## amorphous multicomponent oxide with In, Ga and Zn cations in a mole ratio of 5:1:6, O atom (bonded to 3 In; 2.98 Å from the defect) at an O vacancy with one H 2.0 Å away (charge -1; as H on metal; the missing O was bonded to 1 In, 1 Ga and 1 Zn; the metals nearest to the vacant site are Zn at 1.6 Å, Ga at 1.7 Å, In at 2.3 Å, Zn at 3.4 Å and In at 3.4 Å)
HSE06 on r2SCAN geometries results
remark: such values missed their lab check; a learned potential made the glass; it may ionize in a larger cell; metals trap two of the electrons, and in HSE06 such forms are almost never as stable as charge +1; the sign means little, as η is near 1
quadrupole coupling C_Q of ¹⁷O: 3.66 MHz

## wurtzite aluminum nitride (P63mc, no. 186), oxygen incorporated on the nitrogen sublattice next to scandium incorporated on the aluminum sublattice, charge +1, atom: O with 3 Al at 1.91 to 1.93 Å and 1 Sc at 2.10 Å, part of the defect
HSE06 ΔSCF on r2SCAN geometries results
remark: such values missed their lab check
core-level O 1s binding-energy shift (relative to O on N's site at charge +1): -0.22 eV

## HfZrO4 (Pc), Al on Zr's site next to interstitial H, net spin 1 μB at charge -1 and 0 μB at charge -2, in a metastable form at charge -1
HISS results
remark: one charge is never the lowest (negative U); the host also self-traps holes; such values missed their lab check
vertical emission energy if radiative (hole capture at charge -2): 0.97 eV
vertical photoionization energy (hole release from charge -1): 5.64 eV

## a-In-Zn-O (cation ratio In:Zn = 2:1), Zn atom (bonded to 4 O; 2.47 Å from the defect) at interstitial H (charge -1; as a hydroxyl; nearest metals Zn at 2.5 Å, Zn at 2.6 Å, Zn at 2.6 Å, In at 2.7 Å and In at 2.8 Å)
r2SCAN results
remark: not checked against measurements; a learned potential made the glass; it may ionize in a larger cell; metals trap two of the electrons, and in HSE06 such forms are almost never as stable as charge +1; without the cell's charged background, about 0.2 eV higher per unit of positive charge; with the core hole its sign may differ
initial-state Zn 1s binding-energy shift (relative to its element's mean in the defect-free film): 0.41 eV
initial-state Zn 1s binding-energy shift (relative to the same atom without the defect): -0.10 eV

## SiH3CH3* → SiH2CH3* + H* on Ni/Si-terminated NiSi(111) with 1.7 preadsorbed CH2CHCH2 per nm², 1.16 nm² surface supercell
RPBE//rev-vdW-DF2 results
remark: not checked against measurements
reaction energy (each species adsorbed separately): -1.13 eV

## β-Si3N4(0001) terminated with 6.0 NH2 and 6.0 NH groups per nm², reaction N-H* + SiMe2(OMe)2 → N-SiMe2(OMe)* + MeOH (first ligand exchange), 1.50 nm² surface cell
r2SCAN+rVV10 results
remark: this method missed its lab check on barriers; a higher saddle may lie on the way
activation barrier (from the adsorbed state): 1.18 eV
transition-state energy (relative to the separated reactants): 0.59 eV
reverse barrier (from the adsorbed products): 0.94 eV
overall barrier (largest rise from any state to a later one, desorption included): 1.18 eV

## ordered Ga0.5Al0.5Sb (P-4m2, no. 115), boron incorporated on the gallium sublattice, ordered alloy, at the chemical-potential limit that minimizes the defect formation energy, μ_B = 0 eV and μ_Ga = -0.41 eV referenced to the elements
r2SCAN+rVV10 with HSE06 band edges results
remark: not checked against measurements
formation energy with Fermi level at valence band top (charge 0): 1.48 eV
formation energy with Fermi level in mid gap: 1.48 eV

## 2H-WSe2:P (P63/mmc, [P] = 6.7×10²⁰ cm⁻³, 2.08% of Se sites), bulk layered compound, periodic impurities in the neutral charge state, lattice vectors from r2SCAN+rVV10 before doping, SOC off
HSE06 on r2SCAN+rVV10 geometries results
remark: not checked against measurements; the sampled k-points may miss some valleys
Fermi level below the valence band edge: 0.308 eV
Fermi level below the conduction band edge: 1.667 eV

## a-In-Zn-O (cation ratio In:Zn = 5:1), In atom (neighbours O at 2.07, 2.15, 2.19, 2.29 and 2.42 Å; H at 1.91 Å; nearest metal In at 3.22 Å; 1.91 Å from the defect) at an O vacancy holding one H (charge -1; as H on metal; the missing O was bonded to 3 In; nearest metals In at 1.8 Å, In at 2.1 Å, In at 2.4 Å, In at 3.4 Å and In at 3.6 Å)
LAK on r2SCAN geometries results
remark: such values missed their lab check, which had only other elements; a learned potential made the glass; it may ionize in a larger cell; metals trap two of the electrons, and in HSE06 such forms are almost never as stable as charge +1
quadrupole coupling C_Q of ¹¹⁵In: 235 MHz
field-gradient asymmetry η: 0.75

## Ru(0001)-p(2×2)-O (θ = 1/4, hcp sites), I atom (bonded to Si, and to Ru of the surface; one of 3 alike) of intact adsorbed SiI4, θ = 0.99 nm⁻²
RPBE ΔSCF on r2SCAN+rVV10 geometries results
remark: its lab check passed, but had no case like this; at best metastable, as a reacted form is lower
core-level I 3d5/2 binding energy (from the Fermi level, calibrated to one measured line): 619.73 eV

## TS2 structure for aqueous-phase Si–Ge scission of Si(GeH3)(OH)2-GeH3 (a molecular model of SiGe) by the OH⁻ anion, 4 further explicit waters, etchant at 1 mol/L, associative path; at this point: Si-Ge breaks
B3LYP-D4/C-PCM results
Si-Ge distance (bond to the leaving group): 2.845 Å
magnitude of the imaginary frequency: 48 cm-1

## ordered In0.125Al0.875N (Cm, no. 8), barium incorporated on the indium sublattice, ordered alloy, Δμ_Ba = -2.6 eV and Δμ_In = 0 eV relative to the elemental phases
r2SCAN with HSE06 band edges results
remark: not converged with the cell's size; an unsure finite-size correction; not checked against measurements
formation energy with Fermi level at valence band top (charge +3): 5.70 eV

## amorphous multicomponent oxide with In, Ga and Zn cations in a mole ratio of 1:4:1, Ga atom (bonded to 4 O; 3.40 Å from the defect) at an O vacancy holding one H (charge -1; as H on metal; the missing O was bonded to 2 Ga and 1 Zn; nearest metals Ga at 1.5 Å, Ga at 1.5 Å, Zn at 2.1 Å, Zn at 3.5 Å and Zn at 3.6 Å)
HSE06 on r2SCAN geometries results
remark: such values missed their lab check; a learned potential made the glass; metals trap two of the electrons, and in HSE06 such forms are almost never as stable as charge +1
quadrupole coupling C_Q of ⁷¹Ga: -29.3 MHz

## bare Mo(110) surface, loss peak (mostly the umbrella of CH3 bonded to Mo and Si) in the infrared difference spectrum (after less before, reacting groups only, field normal to the surface, 20 cm-1 line width) of the step Cl* + SiMe3* → SiMe3Cl (earlier: SiMe3Cl dissociates at its bond to Cl), 1.1 nm² supercell
r2SCAN+rVV10 results
remark: such values missed their lab check in r2SCAN+rVV10; the product may have lower forms
harmonic wavenumber: 1342 cm-1

## Cu(P(CH3)3)(acac) adsorbed on Al-terminated θ-CuAl2(001) precovered with 1.6 acac per nm², 1.83 nm² cell, acac: acetylacetonate
RPBE//rev-vdW-DF2 results
remark: the same calculation in rev-vdW-DF2 missed its lab check on clean surfaces; the surface itself rearranges; an adsorbed state may be short-lived; it may split as it lands; a bond is so stretched that an adsorbate may be little more than its pieces
change in adsorption energy from the clean surface (positive if weaker): 0.78 eV

## a parallel bilayer of MoSi2N4 in AbBcBbA BcCaCcB stacking, under a vertical pressure of 1 GPa, sites lettered from the bottom, anions in capitals
LDA results
remark: not checked against measurements
interlayer spacing between the facing atomic planes: 2.881 Å
electrostatic potential step (vacuum above minus below): 178.4 mV
interlayer shear mode of rigid layers: 19.8 cm-1
interlayer breathing mode of rigid layers: 35.1 cm-1
mean electrostatic potential at the upper layer's atoms minus the lower's: 173.4 mV